NaUBr6 [C2]; r²SCAN+U shifted to the HSE06 gap; lowest photon energy with direct absorption coefficient α_dir ≥ 1 μm⁻¹ 2.89 eV; calculated onset energy in excess of the band gap E_g 0.05 eV; lowest photon energy with direct absorption coefficient α_dir ≥ 10 μm⁻¹ 3.01 eV; α_direct at λ = 589 nm 0.00 per μm; theoretical maximum power conversion efficiency of a 0.5 μm thick solar cell from direct absorption 6.0 %
orthorhombic ordered Rb0.25Na0.5Li0.25H [Cmcm]; r²SCAN; mean Rb Bader volume 27.6 Å^3; mean Na Bader volume 10.2 Å^3; mean Li Bader volume 3.8 Å^3; mean H Bader volume 18.2 Å^3